HSE06 at r2SCAN's lattice gives a lutetium–silicon defect pair (Lu_Hf–Si_Hf) in monoclinic HfO₂ (charge -1, C1 symmetry, local vibrational mode: the 2nd highest of 2, mainly a stretch of O-Si) (remark: its lab check passed, but had no case like this; may lie within the host's longitudinal optical band) a harmonic vibrational wavenumber of 869 cm^-1.
RPBE//r2SCAN+rVV10 gives the etch step (*N)2(*NH)SiF + H2O(g) → (*N)2SiF(OH)···*NH2 (H2O adding across the Si-N back bond (to *NH); biaxially strained by +2%) on (0001) surface of β-Si₃N₄ terminated by NH₂ (6.0 nm⁻²) and NH (6.0 nm⁻²) (1.56 nm² cell) (remark: r2SCAN+rVV10 missed its lab check on barriers) an activation energy from the adsorbed state of 2.00 eV, a ΔE‡ measured from the separated reactants of 1.85 eV and a reverse activation barrier of 0.68 eV.
r2SCAN predicts that a Ga atom (bonded to 4 O; 2.94 Å from the defect) at interstitial H (charge -1; as H on metal; nearest metals Ga at 1.6 Å, In at 2.0 Å, Ga at 2.9 Å, Ga at 3.1 Å and Ga at 3.1 Å) in underdense amorphous InGaZnO₄ of density 5.24 g/cm³ (remark: not checked against measurements; a learned potential made the glass; usually not the lowest form at this charge; without the cell's charged background, about 0.2 eV higher per unit of positive charge; with the core hole its sign may differ) has an initial-state ΔBE(Ga 1s) vs. the Ga mean in the defect-free film of -0.04 eV and a defect-induced initial-state shift in the Ga 1s binding energy of the same atom of -0.08 eV.
transition-state theory on HSE06-D3(BJ)//r2SCAN+rVV10 gives bis(tert-butylimido)bis(dimethylamido)molybdenum adsorbed on a full inhibitor layer of (dimethylamino)trimethylsilane (bound by SiMe3(NMe2) + H* → SiC3H9* + C2H7N; 2.8 per nm²) on amorphous SiO2 with 4.1 OH per nm² (1.45 nm² cell, gas at 10 Pa) (remark: not checked against measurements; one patch of a glass that a learned potential made; the slab has a lower form; with estimated vibrations) a base-10 logarithm of the equilibrium fractional coverage of the intact adsorbate at 250 °C, without reactions of -9.7.
r2SCAN+rVV10 predicts that ferroelectric t-PbTiO₃(001) (P4mm) between (001)-oriented aluminum plates with no voltage across them (17 cation planes thick, ending in TiO2, fcc Al strained to fit the film, abrupt single-domain model) (remark: not checked against measurements; sensitive to the k-mesh; carriers spilled into the film in r2SCAN+rVV10, so barriers and fields reflect a pinned band edge, not the interface) has an electric flux density at the center of the film of 84.7 μC/cm2.
LDA gives Al-doped ferroelectric orthorhombic HfO₂ (Pca2_1) with 12.5% of the cations substituted, the dopants clustered on neighboring sites and charge-compensating vacancies on 3.12% of the O sites (stress-free, Hf28Al4O62 cell, uniform polarization reversal with the polar and spacer layers swapping roles) (remark: not checked against measurements) a ferroelectric switching energy barrier of 70.4 meV per formula unit, a total energy change on polarization reversal with the dopant configuration frozen of 28.3 meV per formula unit and a c-axis spontaneous polarization, half the polarization change on switching of 47.9 μC/cm2.
r2SCAN+rVV10 predicts that (cyclopentadienyl)tris(dimethylamido)hafnium adsorbed on a full inhibitor layer of butylamine (bound by BuNH2 → C4H10N* + ½ H2; 6.1 per nm²) on clean (111) facet of Cu (1.48 nm² cell) has a minimum molecule–inhibitor H–H distance of 2.28 Å, a h(Hf) of the precursor above the uppermost heavy atom of the unperturbed layer of 4.5 Å and an adsorbate net charge from Bader analysis of 0.00 e.
RPBE-D3//r2SCAN+rVV10 gives HI adsorbed on Si(111), with one H on each top Si atom (coverage 0.87 per nm², intact) (remark: not checked against measurements) an adsorption energy E_ads (negative = exothermic) of -0.16 eV.
r2SCAN ΔSCF on HSE06 geometries gives a Si atom (bonded to 3 O at 1.61 to 1.68 Å and 1 Si at 2.36 Å; 1.4 Å from the defect's centre; 1.3 Å into the amorphous SiO2 from the SiO2/HfO2 interface nearest the channel's upper face) at an O vacancy (charge 0; 1.6 Å into the amorphous SiO2 from the SiO2/HfO2 interface nearest the channel's upper face) in a stack of HfO₂ on SiO₂/Si(110) (remark: atoms' shifts narrowly missed their lab check; one small model of the interface; the frozen core made Si's shifts 12% too large in test molecules; includes this model's interface dipole) a Si 2p binding energy shift with respect to the average in the interior of defect-free silicon of 2.95 eV.
LDA gives the 8-formula-unit BaTiO₃ perovskite supercell with 7 Ca substituted for Ba (one quasi-random cell, stress-free, space group Pm, pseudocubic axes a ≤ b ≤ c) (remark: not checked against measurements; includes local shifts around the defects) an average Ti polar off-centering along a of 0.000 Å, a mean Ti polar displacement ⟨ub⟩ of 0.116 Å and an average polar displacement of Ti along c of 0.101 Å.
HSE06 predicts that a C vacancy with N in place of Si beside it near the interface of SiO2 on the polar faces of 4H-SiC (3.8 Å into the 4H-SiC from interface 1, the Si face, (0001), of 4H-SiC against SiO2) (remark: one site in one model; the defect moves or rebonds away from this site; includes a wider rearrangement of the stack; not checked against measurements) has a passivation reaction energy (negative if exothermic) exchanging atoms with N2 molecules and Si (Fermi level at mid-gap of 4H-SiC) of 0.25 eV.
HSE06 gives a fluorine–nitrogen defect pair (F_O–N_O) in bixbyite In₂O₃ (charge +1, spin 1/2, about C1 symmetry, nucleus: O with 4 In at 2.17 to 2.22 Å, 2.91 Å from the atom with the most spin) a PAW-sphere p spin population of the atom of 0.035 electrons.
harmonic transition-state theory on optB88-vdW//rev-vdW-DF2 predicts that Mo(CH₂CHCH₂)* + O* -> Mo(CH₂CHCH)* + OH* on Mo (110) (remark: the same calculation in rev-vdW-DF2 missed its lab check on barriers) has a lg(kf/s⁻¹) at 200 °C, site-normalised, unit coverages of 0.2, a lg(kf/s⁻¹) at 300 °C, site-normalised, unit coverages of 2.5, a lg(kf/s⁻¹) at 400 °C, site-normalised, unit coverages of 4.0 and a log₁₀(k_−1/s⁻¹), reverse step, per site with θ = 1 for each reacting adsorbate, T = 300 °C of 10.0.
ωB97M-V//ωB97X-D3(BJ) gives the gas-phase dissociation Si(OMe)(OEt)⁻ → Si(OEt) + OCH3⁻ (remark: not checked against measurements; more diffuse functions might bind the anion more; the ion is at best metastable) a dissociation energy at 0 K of 3.01 eV.
PBEsol predicts that Ir (Fm-3m, cubic) (under a constant hydrostatic pressure of 4 GPa, in tension along [100], other stresses relaxed, stress and strain counted from the hydrostatic state) has a tensile stress (true) at 1% extension of 5.13 GPa, a tensile stress (true) at 2.5% extension of 12.5 GPa, a tensile stress (true) at 5% extension of 23.8 GPa, a tensile stress (true) at 7.5% extension of 33.5 GPa and a tensile stress (true) at 10% extension of 41.2 GPa.
r2SCAN ΔSCF on r2SCAN+rVV10 geometries predicts that a C atom (in CH3; bonded to 3 H, and to 3 Rh of the surface; one of 2 alike) of reacted InMe3 (split into CH3In (on Rh) and 2 × CH3 (on Rh)) on uncovered (111) face of rhodium (coverage 1.01 per nm²) (remark: its lab check passed, but had no case like this; other products may be lower) has a C 1s core-level binding energy relative to EF (calibrated against one experimental peak) of 284.09 eV.